1. diffusion of the Si vacancy along the Σ9 (221)[1-10] symmetric tilt grain boundary in fluorite CoSi2: RPBE (remark: not checked against measurements) defect segregation energy, E_seg, from the CoSi2 bulk to the boundary (negative for attraction) -1.23 eV